DFT-r2SCAN predicts that neutral H_i in CaInAlS4 (space group Cmcm) (28-atom cell, chemical potentials of the pure elements) has a formation energy of 1.3 eV.
DFT-HSE06 predicts that neutral V_As (site 3 of 8) in ordered Ga0.25Al0.75As (space group Cm) (32-atom cell, chemical potentials of the pure elements) (remark: doubtful: it includes the strain energy of another functional's geometry) has a formation energy of 4.3 eV.
DFT-r2SCAN predicts that neutral O_i in Hf2GaBi3 (space group P-4m2) (24-atom cell, chemical potentials of the pure elements) has a formation energy of -3.2 eV.
DFT-HSE06 gives neutral V_La in MgLaSn (space group P31m) (27-atom cell, chemical potentials of the pure elements) (remark: doubtful: it includes the strain energy of another functional's geometry) a formation energy of 2.3 eV.
r2SCAN+rVV10 predicts that neutral Se_Te in ordered ZnS0.5Se0.25Te0.25 (space group P-4m2) (32-atom cell, chemical potentials of the pure elements) has a formation energy of -0.8 eV.
DFT-r2SCAN predicts that neutral Cu_Zn (site 3 of 4) in Ru2CuZn9 (space group P4/mmm) (48-atom cell, chemical potentials of the pure elements) has a formation energy of 0.2 eV.
DFT (LDA) gives neutral As_Ga (site 2 of 3) in ordered In0.625Ga0.375As0.5Sb0.5 (space group P1) (32-atom cell, chemical potentials of the pure elements) (remark: doubtful: it includes the strain energy of another functional's geometry) a formation energy of 1.2 eV.
DFT-r2SCAN predicts that neutral V_As in Pt5GaAs (space group P4/mmm) (28-atom cell, chemical potentials of the pure elements) has a formation energy of 2.9 eV.
DFT-HSE06 gives neutral V_Ta (site 2 of 5) in HfTa7C8 (space group P2/m) (32-atom cell, chemical potentials of the pure elements) (remark: doubtful: it includes the strain energy of another functional's geometry) a formation energy of 4.6 eV.
TM gives neutral V_Te in Cu3NbSe3Te (space group R3m) (32-atom cell, chemical potentials of the pure elements) (remark: doubtful: it includes the strain energy of another functional's geometry) a formation energy of 3.8 eV.
GAM predicts that a neutral Ca-on-Hf antisite in CaHfCu4Al2 (space group P-6m2) (32-atom cell, from the pure elements) (remark: doubtful: it includes the strain energy of another functional's geometry) has a formation energy of 1.9 eV.
r2SCAN+rVV10 predicts that neutral Cs_K in ordered Cs0.5K0.5InPb (space group P4mm) (24-atom cell, chemical potentials of the pure elements) has a formation energy of -0.1 eV.
DFT-r2SCAN gives neutral Ti_Ca in CaTiIr2Ge (space group I-4m2) (25-atom cell, chemical potentials of the pure elements) a formation energy of 1.1 eV.
DFT-PBEsol predicts that neutral B_Ga in GaB2NAs2 (space group P3m1) (54-atom cell, chemical potentials of the pure elements) has a formation energy of 1.6 eV.
DFT (LDA) gives neutral As_i in La2Co4Ge3As (space group P4mm) (30-atom cell, chemical potentials of the pure elements) (remark: doubtful: it includes the strain energy of another functional's geometry) a formation energy of 1.9 eV.
DFT-HSE06 predicts that a neutral Nb vacancy (site 4 of 5) in Nb5WC2N4 (space group P3m1) (48-atom cell, from the pure elements) (remark: doubtful: it includes the strain energy of another functional's geometry) has a formation energy of 4.5 eV.
DFT (LDA) predicts that neutral V_O (site 3 of 4) in MgZrGe2O7 (space group C2) (33-atom cell, chemical potentials of the pure elements) (remark: doubtful: it includes the strain energy of another functional's geometry) has a formation energy of 3.6 eV.
MACE-MPA-0+D3(BJ) (machine-learned potential) gives neutral V_O (site 1 of 6) in ordered Hf0.75Zr0.25O2 (space group Amm2) (24-atom cell, chemical potentials of the pure elements) a formation energy of 6.1 eV.
MACE-MPA-0 (machine-learned potential) gives neutral V_Zr in LiZrRhPb (space group F-43m) (32-atom cell, chemical potentials of the pure elements) a formation energy of 1.3 eV.
DFT-r2SCAN predicts that a neutral Ge-on-C antisite (next to 4 Ge) in SnGe5C2 (space group P1) (32-atom cell, from the pure elements) has a formation energy of -1.4 eV.
DFT-r2SCAN gives a neutral Te vacancy (next to 3 Ge) in Ge2Bi2STe4 (space group R3m) (36-atom cell, from the pure elements) (remark: doubtful: it includes the strain energy of another functional's geometry) a formation energy of 2.5 eV.
DFT-PBEsol predicts that a neutral Cl vacancy (3-fold site) in RbCa2Cl5 (space group Immm) (32-atom cell, from the pure elements) has a formation energy of 4.4 eV.
DFT-HSE06 gives a neutral H interstitial in Ti3Cu2Al (space group P4/mmm) (24-atom cell, from the pure elements) (remark: doubtful: it includes the strain energy of another functional's geometry) a formation energy of -0.4 eV.
BEEF-vdW gives neutral Mg_Ge (8-fold site) in BaMg4Ge3 (space group P4/mmm) (32-atom cell, chemical potentials of the pure elements) (remark: doubtful: it includes the strain energy of another functional's geometry) a formation energy of 2.1 eV.